Computed values

With r2SCAN, we obtain for CdPtSbO6 (P-31c) a magnetisation of 0.10 T and a spin polarisation at Fermi level of -91 %.
Calculations on CeV2F8 (#12) with r2SCAN+U yield a magnetisation of 0.078 T and a spin polarisation at Fermi level of 2 %.
With r2SCAN, we obtain for La4Mg7Si6 (#12) a magnetisation of 0.022 T and a spin polarisation at Fermi level of 25 %.
With r2SCAN, we obtain for MnPd2Zn (#123) a magnetisation of 0.96 T and a spin polarisation at Fermi level of -28 %.
Calculations on NaBa3Os2O9 (#194) with r2SCAN yield a magnetisation of 0.16 T and a spin polarisation at Fermi level of 100 %.
With r2SCAN, we obtain for Hf3Co8Pd (#160) a magnetisation of 0.76 T and a spin polarisation at Fermi level of -48 %.
With r2SCAN+U+rVV10, we obtain for NiMn2O6 (P-31m) a magnetisation of 0.76 T.
With r2SCAN, we obtain for Sr2Ir2O7 (Imma) a magnetisation of 0.086 T and a spin polarisation at Fermi level of -57 %.
Calculations on FeCo2Ni (#119) with r2SCAN yield a magnetisation of 1.87 T and a spin polarisation at Fermi level of -60 %.
With r2SCAN, we obtain for Cs2(PF6)F2 (#12) a magnetisation of 0.050 T.
With r2SCAN+U+rVV10, we obtain for Rb2Cu2Cl5 (#46) a magnetisation of 0.032 T and a spin polarisation at Fermi level of -77 %.
With r2SCAN+rVV10, we obtain for Na4La3NpTe8 (#166) a magnetisation of 0.086 T.
Calculations on C15H14Cl2CuN6O2 (#2) with r2SCAN+rVV10 yield a magnetisation of 0.028 T.
With r2SCAN, we obtain for Hf3NbMn4 (#47) a magnetisation of 0.54 T and a spin polarisation at Fermi level of -26 %.
Calculations on Na2CaPaF8 (#119) with r2SCAN yield a magnetisation of 0.071 T.
Calculations on Y3CoSn2 (#62) with r2SCAN yield a magnetisation of 0.026 T and a spin polarisation at Fermi level of -23 %.
With r2SCAN+rVV10, we obtain for K2TlCeSe4 (#10) a magnetisation of 0.035 T and a spin polarisation at Fermi level of 79 %.
Calculations on VP2O7 (P21/c) with r2SCAN+U yield a magnetisation of 0.093 T.
Calculations on Mn4Ni15In (#123) with r2SCAN yield a magnetisation of 1.18 T and a spin polarisation at Fermi level of -35 %.
Calculations on Sc5NCl8 (#12) with r2SCAN yield a magnetisation of 0.009 T and a spin polarisation at Fermi level of 20 %.
Calculations on MgRhPd6 (#123) with r2SCAN yield a magnetisation of 0.26 T and a spin polarisation at Fermi level of -51 %.
With r2SCAN, we obtain for HfWFe4 (#216) a magnetisation of 1.30 T and a spin polarisation at Fermi level of 44 %.
With r2SCAN, we obtain for Fe3Pd6Al (#11) a magnetisation of 0.91 T and a spin polarisation at Fermi level of -45 %.
With r2SCAN, we obtain for VFe4Ir (#12) a magnetisation of 1.48 T and a spin polarisation at Fermi level of -16 %.
With r2SCAN, we obtain for Ba6Ga5O (#167) a magnetisation of 0.029 T and a spin polarisation at Fermi level of -12 %.
With r2SCAN, we obtain for Mn4Co8Ga3Ge (R-3m) a magnetisation of 1.15 T and a spin polarisation at Fermi level of 40 %.
With r2SCAN+rVV10, we obtain for Na3InPu3Se8 (#166) a magnetisation of 0.40 T and a spin polarisation at Fermi level of 100 %.
With r2SCAN+U, we obtain for KNpSnCl6 (#163) a magnetisation of 0.15 T.
With r2SCAN, we obtain for Am3SbO7 (#2) a magnetisation of 1.33 T.
With r2SCAN, we obtain for Y3SiO (#62) a magnetisation of 0.11 T and a spin polarisation at Fermi level of 24 %.
With r2SCAN, we obtain for MgFeRh2 (P4/mmm) a magnetisation of 0.94 T and a spin polarisation at Fermi level of 2 %.
With r2SCAN, we obtain for Fe3Ni6Zn (#11) a magnetisation of 1.29 T and a spin polarisation at Fermi level of -50 %.